Simulation summary

| Crystal | Symmetry | Theory | Bulk modulus K [GPa] |
|---|---|---|---|
| monoclinic Bi7O5F11 | C2 | DFT-r2SCAN | 65 |